Simulation summary

aqueous [Ru(NH3)6]²⁺, octahedral, singlet
functional: B3LYP-D4/C-PCM with no outer waters
shortest bond length from Ru to ammonia: 2.149 Å
longest bond length from Ru to ammonia: 2.155 Å